First-principles data

According to HSE, a (100)-oriented surface of AuPd3 (space group I4/mmm) (5.9-Å-thick slab) has a WF of 5.24 eV.
At the HSE level, a (010)-oriented surface of ordered Hf0.5Zr1.5N (space group Amm2) (11.4-Å-thick slab) shows a WF of 3.33 eV.
At the HSE03 level, a (110)-oriented surface of Nb5Se4 (space group I4/m) (20.9-Å-thick slab) shows a WF of 3.76 eV.
At the GGA-PBEsol level, a (0001)-oriented surface of N2V3 (space group R-3c) (9.4-Å-thick slab) shows a WF of 5.19 eV.